{"formula": "reaction AlCl3* → AlCl2* + Cl* on Al-terminated γ-TiAl(110) precovered with 8.8 Cl per nm²", "case": "1.37 nm² cell", "xc": "harmonic transition-state theory on r2SCAN+rVV10//rev-vdW-DF2", "remark": "the same calculation in rev-vdW-DF2 missed its lab check on clean surfaces' barriers; the layer has a lower arrangement that the search missed; the surface itself rearranges; the layer rearranges into a higher form than its reference, and a lower one may exist; the search may have missed a lower arrangement of the layer; may include a further rebuilding of the surface; the layer is metastable; only an estimate, as no saddle converged; the slab's lower magnetic state isn't used; may be too fast, as any rise to the separated fragments isn't counted", "log10 of the reaction probability per collision from the gas (300 °C, if the layer doesn't block it)": -6.7}
{"formula": "bare wurtzite ZnO(10-10)", "case": "O atom (in C9H21O3Ti; bonded to C and Ti, and to Zn of the surface; one of 2 alike) of the adsorbed product of the step Ti(OiPr)4 → Ti(OiPr)3* + OiPr*, coverage 0.75 per nm²", "xc": "r2SCAN ΔSCF on r2SCAN+rVV10 geometries", "remark": "its lab check passed, but had no case like this; the product may have lower forms", "core-level O 1s binding energy (from the vacuum level of the adsorbate-free surface, calibrated to one measured line) [eV]": 536.49, "core-level O 1s binding-energy shift (relative to the substrate's own line) [eV]": 1.02, "initial-state part of the O 1s shift (relative to the substrate's own line) [eV]": 0.54, "final-state (screening) part of the O 1s shift (relative to the substrate's own line) [eV]": 0.48}
{"formula": "Si dangling bond backed by Si_2O, with added OH, in the interface region of HfSiO4 on a Si(001) substrate", "case": "0.6 Å into the Si from interface 2, the lower (001) face of Si against HfSiO4", "xc": "r²SCAN", "remark": "one site in one model; the site was built around H, so may be tight; a lower structure may be missing; not checked against measurements", "binding energy (positive if bound) relative to a free OH radical (charge 0 before and after) [eV]": 4.94, "binding energy (positive if bound) relative to a free OH radical (Fermi level at the VBM of Si) [eV]": 4.85, "binding energy (positive if bound) relative to a free OH radical (Fermi level at mid-gap of Si) [eV]": 4.94, "binding energy (positive if bound) relative to a free OH radical (Fermi level at the CBM of Si) [eV]": 4.94}
{"formula": "GaN", "case": "substitutional Ca on the Ga site adjacent to substitutional Mg on the Ga site, charge -1, spin 1/2, about Cs symmetry, nucleus: Ga with 4 N at 1.93 to 1.94 Å, 1.93 Å from the atom with the most spin, mean of 2 alike", "xc": "HSE", "quadrupole coupling eQVzz/h of ⁶⁹Ga [MHz]": 12.2, "field-gradient asymmetry η": 0.71, "net spin on the atom (in its Voronoi cell) [electrons]": -0.007, "net s spin on the atom (in its PAW sphere) [electrons]": -0.006, "net p spin on the atom (in its PAW sphere) [electrons]": -0.013, "net d spin on the atom (in its PAW sphere) [electrons]": 0.009}
{"formula": "unfunctionalized NiAl(110)", "case": "ordered monolayer of the carboxylic acid C8H8O2 (R-COOH → RCOO* + ½ H2, R = benzyl), 3.46 molecules per nm², 2 per cell", "xc": "rev-vdW-DF2", "remark": "this kind of calculation missed its lab check", "monolayer thickness (from the uncoated surface's top atom to the molecules', not counting H) [Å]": 6.6}
{"formula": "unmodified WO3(001) in the monoclinic phase", "case": "ordered monolayer of the phosphonic acid C11H23O3P (R-PO(OH)2 → RPO3H* + H*, R = undec-10-enyl, H* on a surface anion)", "xc": "r2SCAN+rVV10 on rev-vdW-DF2 geometries", "remark": "not checked against measurements; a small difference, which magnifies errors; at one density or more, protons moved, so the layer isn't quite the equation's product", "reaction energy per added molecule (on going from 1.84 to 3.69 per nm², negative if favourable) [eV]": -2.8}
{"formula": "loss of H⁺ from [Au(HSO4)(OH)(H2O)2]⁺ to give [Au(SO4)(OH)(H2O)2] in water", "case": "ligand, in any protonation state: sulfate", "xc": "ωB97M-V/C-PCM//B3LYP-D4 with no outer waters and a literature proton hydration energy", "remark": "the same calculation in ωB97M-V/SMD missed its lab check", "pKa at 25 °C": -14.3}
{"formula": "monoclinic Ga2O3", "case": "substitutional Ca on the Ga site adjacent to substitutional N on the O site, charge +3, at a 6-fold site of Ga and a 3-fold site of O, C1 symmetry, local vibrational mode: the 2nd highest of 2, an asymmetric O-N-O stretch", "xc": "HSE06 at r2SCAN's lattice", "remark": "its lab check passed, but had no case like this", "harmonic wavenumber [cm-1]": 1035}